DFT results

r²SCAN+SOC predicts that the Ti$_{3}$Ir$_{2}$Ge$_{3}$ (10$\bar{1}$0) surface (space group P$\bar{6}$2m, #189) (t$_{film}$ = 18.3 Å) has a work function of 4.65 eV. HSE06 hybrid DFT gives the (001) surface of FeCr2S4 (space group C2/m) (5.1 Å film) (remark: doubtful: the result may have an error that comes from the set-up or the analysis) a work function of 5.61 eV. DFT (PBEsol) predicts that the ZrPd$_{6}$Au$_{2}$ (100) surface (space group C2/m, #12) (t$_{film}$ = 8.4 Å) has a work function of 4.90 eV. r²SCAN-L predicts that a slab cut parallel to the (0001) plane of AsTe$_{2}$ (film thickness ~11 Å) has a work function of 5.21 eV. HSE06 hybrid DFT predicts that the NiSn (10$\bar{1}$1) surface (space group P6/mmm, #191) (t$_{film}$ = 8.3 Å) has a work function of 4.68 eV. r²SCAN+SOC predicts that the ScRh$_{4}$Ga$_{3}$ (10$\bar{1}$0) surface (space group R$\bar{3}$m, #166) (t$_{film}$ = 6.2 Å) has a work function of 4.19 eV. DFT (PBEsol) predicts that the YCo$_{2}$Ge$_{2}$ (100) surface (space group I4/mmm, #139) (t$_{film}$ = 3.9 Å) has a work function of 4.32 eV. r²SCAN+rVV10 predicts that the Ni$_{2}$AuSn$_{4}$ (10$\bar{1}$1) surface (space group R$\bar{3}$m, #166) (t$_{film}$ = 7.2 Å) has a work function of 4.48 eV. DFT (PBEsol) predicts that a slab cut parallel to the (10$\bar{1}$0) plane of Sr$_{2}$Zn$_{6}$Ga$_{3}$ (film thickness ~13 Å, plane indexed on the ordered lattice, Tl replacing the outermost Ga atoms) has a work function of 3.38 eV. HSE06 hybrid DFT gives the NiCu$_{4}$ (101) surface (space group I4/mmm, #139) (t$_{film}$ = 9.9 Å) a work function of 4.32 eV. HSE06 hybrid DFT predicts that the Y$_{6}$As$_{5}$Bi (010) surface (space group C2/m, #12) (t$_{film}$ = 6.2 Å) has a work function of 3.77 eV. r²SCAN+SOC predicts that the LaScAl$_{2}$ (110) surface (space group P4/mmm, #123) (t$_{film}$ = 10.0 Å) has a work function of 2.92 eV. DFT-LDA gives a (101) film of BaRu2As2 (about 8 Å thick (on the ordered crystal's own axes)) a work function of 4.42 eV. HSE06 hybrid DFT predicts that the ScPt$_{2}$Zn (100) surface (space group I$\bar{4}$m2, #119) (t$_{film}$ = 3.8 Å) has a work function of 3.49 eV. DFT (PBEsol) predicts that the Y$_{4}$ScSb$_{5}$ (100) surface (space group I4/m, #87) (t$_{film}$ = 9.6 Å) has a work function of 4.17 eV. OFR2 predicts that a neutral Te-on-Se antisite (next to 2 Mo and 1 Nb) in a sheet of NbMo2Se4Te2 (27-atom cell) (remark: doubtful) has a work function of 5.11 eV. optB86b-vdW predicts that the Au$_{6}$AgIn$_{3}$ (010) surface (space group P2$_{1}$/m, #11) (t$_{film}$ = 4.6 Å) has a work function of 4.63 eV. BEEF-vdW predicts that the Fe$_{2}$CoPt (100) surface (space group I$\bar{4}$m2, #119) (t$_{film}$ = 3.6 Å) has a work function of 4.62 eV. r2SCAN meta-GGA predicts that a slab cut parallel to the (10$\bar{1}$0) plane of InBiO$_{2}$ (thickness: approx. 9 Å, indexing: ordered cell) (remark: doubtful) has a work function of 4.20 eV. r²SCAN+D4 predicts that the AuCu$_{4}$ (010) surface (space group Immm, #71) (t$_{film}$ = 5.3 Å) (remark: doubtful: the k-mesh, or the interpolation on it, may be too coarse) has a work function of 4.58 eV. r2SCAN meta-GGA predicts that the NbZnGa (001) surface (space group P4/nmm, #129) (t$_{film}$ = 13.6 Å) has a work function of 4.26 eV. r²SCAN+SOC predicts that the (110) surface of NbAu4Ag (space group P4/mmm) (6.1 Å film) has a work function of 4.64 eV. r²SCAN+rVV10+SOC gives the (001) surface of Ru5PdGa6 (space group Immm) (12.7 Å film) a work function of 4.87 eV. r²SCAN+rVV10 gives a sheet of MnPdTe2 (space group R3m) (1 layer) (remark: doubtful) a work function of 5.07 eV. HSEsol predicts that the CaIr$_{2}$Zn$_{4}$ (101) surface (space group I4/mmm, #139) (t$_{film}$ = 8.2 Å) has a work function of 4.76 eV. r2SCAN meta-GGA gives the Nb$_{2}$Mo (001) surface (space group I4/mmm, #139) (t$_{film}$ = 14.6 Å) a work function of 3.78 eV. HSE06 hybrid DFT gives a slab cut parallel to the (010) plane of IrNiO$_{4}$ (~12 Å thick ({110} of the parent tetragonal lattice), outermost O replaced by N) (remark: doubtful) a work function of 5.97 eV. DFT (PBEsol) gives the Sc$_{2}$AsSe (11$\bar{2}$0) surface (space group R$\bar{3}$m, #166) (t$_{film}$ = 3.8 Å) a work function of 3.47 eV. HISS gives the V$_{2}$W$_{5}$ (001) surface (space group C2/m, #12) (t$_{film}$ = 6.9 Å) a work function of 3.93 eV. SOGGA predicts that a neutral S vacancy (next to 1 Ni and 2 Ta) in a sheet of NiTa2S6 (27-atom cell) has a work function of 5.50 eV. HSE06 hybrid DFT predicts that the (10-11) surface of Au3Ag2In3 (space group P63/mcm) (11.0 Å film) has a work function of 4.31 eV. HSE06 hybrid DFT predicts that the Ca$_{2}$IrPdZn (100) surface (space group Imm2, #44) (t$_{film}$ = 8.3 Å) has a work function of 3.08 eV.